First-principles data

* rhombohedral Sc₄NiCu₂Ga(11-20) surface [R-3m], 9.1 Å film: DFT-HSE06 density of states N(E) averaged over approximately EF ± 0.2 eV 0.526 states/eV per atom
* tetragonal TaNbRu₃Co₃ [P-4m2]: MACE-MPA-0 (machine-learned potential) formation energy per atom -0.2 eV per atom
* TiRhCoZn [F-43m], (110) surface, 10.4 Å film: DFT-HSE06 (remark: doubtful: it includes the strain energy of another functional's geometry) surface energy 2.5 J/m²
* orthorhombic Hf₂Zr₂P₃O [Cmmm]: DFT-r2SCAN avg. distance from Hf to its 6 NNs 2.550 angstrom
* orthorhombic ordered Ga₀.₆Al₀.₄P₀.₆Sb₀.₄(100) surface [Imm2], 6.1 Å film: DFT-HSE06 VBM depth below vacuum 5.6 eV
* tetragonal MoSiC₂ [P-4m2]: DFT (LDA) density of states N(E) averaged over approximately EF ± 0.4 eV 0.640 states/eV per atom
* trigonal SrAg₂Te₂(11-20) surface [P-3m1], 9.3 Å film: HISS calculated minimum direct band gap 2.298 eV
* wolframite-type FeMoO₄(001) surface [P2/c], 4.9 Å film: DFT-HSE06 E_vac − E_CBM 4.1 eV
* tetragonal Mo₄Cr₃(100) surface [I4/mmm], 7.5 Å film: DFT-r2SCAN nearest-neighbor distance averaged over all atoms 2.460 angstrom, distance between the top and bottom atomic planes of the slab 5.971 angstrom, shortest interatomic distance 2.326 angstrom
* monoclinic SnTe₂ [C2/m], Bi-on-Te substitution (BiTe), 1 in 16: DFT-HSE06 density of states N(E) averaged over approximately EF ± 0.4 eV 0.513 states/eV per atom
* rhombohedral PdAuIn(11-20) surface [R-3m], 8.8 Å film: DFT-HSE06 calculated VBM–CBM gap 0.0 eV
* NiC2O4 [P21/c], neutral O vacancy (2-fold site), 28-atom cell: PBEsol+DMFT (remark: not the ground state) largest lasting magnetic moment of any d shell in the paramagnetic regime 1.898 μ_B, largest instantaneous d-shell moment m_inst 1.927 μ_B
* triclinic Bi₈S₉O₃ [P1]: DFT-HSE06 calculated VBM–CBM gap 2.0 eV
* monoclinic CsHg₂TlTe₂Se₂ [C2]: DFT-HSE06 strong-absorption onset (α = 10 μm⁻¹) 2.371 eV, R(589 nm) 26.62 %, index of refraction n for 589 nm light 3.131, optical constant k at λ = 589 nm 0.046, index of refraction n for 193 nm light 1.742, optical constant k at λ = 193 nm 1.497
* monoclinic Hf₄SiC₂ [P2₁/m], Ge-on-C substitution (GeC), 1 in 8: DFT-r2SCAN substitutional energy 2.5 eV
* orthorhombic Zr₃Pt₂NiGe₃ [Imm2]: MACE-MPA-0 (machine-learned potential) G_Hill 60.58 GPa, Hill-averaged Young's modulus 161.8 GPa, highest Γ-point phonon frequency of the simulation cell 222.5 1/cm, ν (Hill average) 0.335, polycrystalline longitudinal sound velocity 5.167 km/s, S-wave velocity of the polycrystalline material 2.573 km/s